First-principles data

At the DFT-r2SCAN level, CdZn2S3 (space group Cc) shows an electronic permittivity by r2SCAN of 5.48.
At the DFT-r2SCAN level, SrCuSF (space group P4/nmm) shows an electronic permittivity by r2SCAN of 4.89.
According to DFT-r2SCAN, AgMg2GaS4 (space group I-42m) has an electronic permittivity by r2SCAN of 4.78.
At the DFT-r2SCAN level, IrSiTe (space group Pbca) shows an electronic permittivity by r2SCAN of 16.76.
According to DFT-r2SCAN, LaAg5F8 (space group I-4m2) has an electronic permittivity by r2SCAN of 3.29.
At the DFT-r2SCAN level, HfWO4 (space group P-1) shows an electronic permittivity by r2SCAN of 6.85.
According to DFT-r2SCAN, BaHfSe3 (space group P-1) has an electronic permittivity by r2SCAN of 10.03.
According to DFT-r2SCAN, ZnAlBS4 (space group I-4) has an electronic permittivity by r2SCAN of 5.18.
According to DFT-r2SCAN, AgBiO2 (space group P21/m) has an electronic permittivity by r2SCAN of 5.90.
According to DFT-r2SCAN, Na3ErV2O8 (space group P21/c) has an electronic permittivity by r2SCAN of 3.25.
According to DFT-r2SCAN, In4SeS5 (space group Imma) has an electronic permittivity by r2SCAN of 6.67.
At the DFT-r2SCAN level, Ba4Au7ScF32 (space group P1) shows an electronic permittivity by r2SCAN of 2.50.
According to DFT-r2SCAN, lanarkite-type dilead molybdate has an electronic permittivity by r2SCAN of 4.39.
According to DFT-r2SCAN, Ca3BN3 (space group P4/mmm) has an electronic permittivity by r2SCAN of 4.89.
According to DFT-r2SCAN, BiMg2O4 (space group Pmna) has an electronic permittivity by r2SCAN of 4.67.
According to DFT-r2SCAN, Ca2ScGaO5 (space group Ima2) has an electronic permittivity by r2SCAN of 3.67.